Calculated properties

crystal & symmetry & case & method & result \\
\hline
Fe4BeB & P4/mcc, #124 & transition: Curie & PBE linear response, Monte Carlo & Curie temperature from linear-response exchange parameters 944 K \\
Cs3Sb2Te3 & P-1 & no spin & r2SCAN+rVV10 & density 4.59 g/cm^3; cohesive energy of the solid 2.70 eV/atom \\